According to PET-OMAD-S+D3(BJ) (machine-learned potential), Bi2SbAsSeTe5 (Pm, #6) has a shear modulus (Hill average) of 18.88 GPa, a Young's modulus (Hill average) of 49.91 GPa, a highest zone-centre vibration of the computed cell of 167.6 cm⁻¹, an energy of mixing from Bi2Sb2SeTe5 and Bi2As2SeTe5 in the P2/m structure of -1.747 meV/atom and a Poisson's ratio (Hill average) of 0.322.